N dangling bond bonded to three Ga, close to the interface of Si3N4 on polar GaN faces, 0.8 Å into the GaN from interface 2, the N face, (000-1), of GaN against Si3N4, total charge +1, reaction: N-H + H on an anion → bare N + H2; HSE06 (remark: one path at one site in one model; the end is hardly a minimum; a lower spin state wasn't relaxed; not checked against measurements); E_final − [E(isolated DB⁰) + E(H2, gas) + E(h⁺ at GaN VBM)] -0.08 eV
cubic diindium trioxide, nearest-neighbor N_O–H_i pair, charge +1, spin 1/2, about C1 symmetry, nucleus: In with 5 O at 2.15 to 2.23 Å and 1 N at 2.19 Å, 2.19 Å from the atom with the most spin; PBEsol on HSE06 geometries (remark: this charge is never the stable one; the isotropic part lacks core polarization); isotropic part of the ¹¹⁵In hyperfine interaction -163 MHz; ¹¹⁵In anisotropic HF coupling A_aniso (A∥ = A_iso + 2A_aniso) 0.34 MHz
alpha-quartz SiO2 in P3221, Br on O's site, with the pure elements as reservoirs; HSE06 (remark: not checked against measurements); defect formation enthalpy with the Fermi energy at midgap 5.27 eV; equilibrium charge state for a mid-gap Fermi level 1 e; formation energy E_f of the defect with charge +1 for a Fermi level at the top of the valence band 1.36 eV; formation energy E_f of the defect with charge -1 for a Fermi level at the top of the valence band 12.25 eV
gaseous Al(GeH3)Cl2, name: dichloro(germyl)aluminium; ωB97M-V//ωB97X-D3(BJ); contribution of aluminum 3p atomic orbitals to the molecular orbital holding the excess electron in the relaxed anion 37 %; contribution of aluminum 3s atomic orbitals to the molecular orbital holding the excess electron in the relaxed anion 26 %; contribution of chlorine 3p atomic orbitals to the molecular orbital holding the excess electron in the relaxed anion 12 %; contribution of germanium 4p atomic orbitals to the molecular orbital holding the excess electron in the relaxed anion 6 %; contribution of hydrogen 1s atomic orbitals to the molecular orbital holding the excess electron in the relaxed anion 5 %; fraction of the relaxed anion's excess-electron orbital outside the occupied free-atom shells 10 %